Simulation summary

| Crystal | Space group | Case | Method | N off-centering distance d_off [Å] |
|---|---|---|---|---|
| β-Ga2O3 | C2/m | N on O's site, threefold (two tetrahedral Ga neighbors) O site, neutral, 1 unpaired electron | DFT (r2SCAN) | 0.03 |